Simulation summary

| Formula | System | Method | Remark | Segregation energy from a substitutional site in bulk Cu (negative if bound) [eV] |
|---|---|---|---|---|
| W solute atom at the Σ3 (112) symmetric tilt grain boundary about [1-10] in fcc Cu | substituting for Cu on the boundary plane, one solute atom per 0.63 nm² | r²SCAN | this method missed its lab check | 0.06 |